1. Cl-terminated Si(001)-(2×1) under +1.5% biaxial strain, reaction H(g) + Cl* → HCl(g) (abstraction by a radical) at a surface Si atom, 2.44 nm² cell: r2SCAN+rVV10 ZPE correction to the activation barrier, relative to the adsorbed state 0.00 eV, zero-point energy correction to the transition-state energy relative to the separated reactants 0.02 eV, ZPE correction to the adsorption energy of the unreacted adsorbed state 0.02 eV, ZPE(separated products) − ZPE(separated reactants) 0.14 eV
2. α-quartz SiO2(0001) with 9.7 F per nm², etch step (*O)SiF3 + HF(g) + HF(g) → *OH + HF(g) + SiF4(g) (HF breaking the last Si-O back bond, with a second HF as the proton's relay; once the site has reacted with 1 HF), 1.44 nm² cell: r2SCAN+rVV10 (remark: a lower adsorbed state, with the proton already passed, may exist; the saddle covers only a later part of the step) zero-point energy correction to the barrier relative to the adsorbed reactant 0.01 eV